Simulation summary

* trigonal ZrV2S3Se3 [P3m1, #156]: HSE06+D3(BJ) volume 19 Å³ per atom
* tetragonal ordered BaZr0.5Ti0.5N2 [I-4, #82]: r²SCAN lowest optical phonon at the zone centre (negative if imaginary) 98.36 cm⁻¹, mean electronic relative permittivity 6.580, long-wavelength refractive index (mean over directions) 2.565, birefringence (extraordinary less ordinary index) -0.133
* NiPdZn2As2 [P-4m2], -0.75% uniaxial strain along [100]: r²SCAN lowest optical phonon at the zone centre (negative if imaginary) 66.68 cm⁻¹
* trigonal Ta4VC2N3 [P3m1, #156]: HSE volume 11 Å³ per atom
* rhombohedral Ta3Mo3Pt2 [R32, #155]: HSE density of states within about 0.4 eV of the Fermi level 0.754 states/eV per atom, highest zone-centre vibration of the computed cell 261.6 cm⁻¹
* Mg4ZnCd3Al4 [P-43m]: PET-OMAD-S (machine-learned potential) shear modulus (Hill average) 18.68 GPa, Young's modulus (Hill average) 49.99 GPa, elastic constant C11 67.45 GPa, elastic constant C12 43.54 GPa, elastic constant C44 25.18 GPa, Poisson's ratio (Hill average) 0.338
* cadmium telluride, (110) biaxial strain, ε = +1%: PET-OMAD-S+D3(BJ) (machine-learned potential) mean lattice thermal conductivity at 300 K 6.339 W/(m K), mean lattice thermal conductivity at 300 K with a single isotope of each element 6.506 W/(m K) [observed: unstrained CdTe (sphalerite, F-43m): thermal conductivity = 5.85 W/(m K) (300 K)]
* CrB-type yttrium monosilicide, (100) biaxial strain, ε = +1.5%: HSE lowest optical phonon at the zone centre (negative if imaginary) 152.9 cm⁻¹
* hexagonal CrNi2 [P6_3/mmc, #194]: DFT-LDA density of states within about 0.2 eV of the Fermi level 1.588 states/eV per atom
* tetragonal Ti5Ir4Al [P4/mmm, #123]: MACE-MPA-0 (machine-learned potential) energy of formation -0.7 eV per atom
* tetragonal K2ZnSiS4 [I-4, #82]: mBEEF (remark: doubtful) hole mass (harmonic mean over directions) 4.639 m_e
* triclinic Sc2AsPS8 [P1, #1]: HSE06+D3(BJ) calculated band gap 2.3 eV